First-principles data

Mg2PtAg (P4/mmm), neutral Mg vacancy, 32-atom cell by PBEsol -> mean outward NN displacement Δr around the defect -0.041 Å, maximum change in position of a host atom 0.100 Å
Bi₄Se₃Te₃ (P2/m, No. 10), 2D sheet, 1L nanosheet by HSE06 -> theoretical lowest direct bandgap 1.808 eV
MnZnS₂ (P4/mmm, No. 123), Fe_{Mn}, substituted fraction x = 1/8 by LDA -> density of states within about 0.4 eV of the Fermi energy 0.468 states/eV per atom, spin polarization near the Fermi level -39.59 %, net spin magnetisation per cell 31.25 μ_B, maximum local spin moment 3.598 μ_B
Zr5CN4 (I4/mmm), (110) surface, 9.2 Å film by PBE -> specific surface energy 1.39 J/m^2
TaNbN₂ (Pmm2, No. 25) by r2SCAN+rVV10 -> density of states within about 0.4 eV of the Fermi energy 0.066 states/eV per atom
BaCa₂NSb (P4/mmm, No. 123) by PBEsol -> VRH shear modulus G 39.83 GPa, VRH Young's modulus 95.34 GPa, elastic stiffness coefficient c11 111.3 GPa, elastic stiffness coefficient c12 43.59 GPa, elastic stiffness coefficient c13 16.29 GPa
BiSbSeTe₂ (R3m, No. 160), 2D sheet, 2 monolayers by PBE+D3(BJ) -> cleavage energy 0.49 J/m^2
Pt₂SSe₂Te (P3m1, No. 156), 2D sheet, 3 monolayers by MS2 -> density of states within about 0.2 eV of the Fermi energy 0.211 states/eV per atom
AlTaO4 (Pbcn), (010) surface, 16.9 Å film by AM05 -> ionization energy 6.89 eV
NbW₃Se₈ (Pmm2, No. 25), neutral v_{Se} (site 4 of 4), 24-atom simulation cell by r2SCAN+D3(BJ) (remark: doubtful: the average over energy may be far from the value at the Fermi level itself, and can even change the other way) -> density of states within about 0.4 eV of the Fermi energy 0.152 states/eV per atom
TiTaGe₂Si₂ (F222, No. 22) by PET-OMat-S (machine-learned potential) -> E_f -0.40 eV/atom
InGa2Sb2Bi (P3m1) by PET-OMAD-S (machine-learned potential) -> E_f -0.04 eV/atom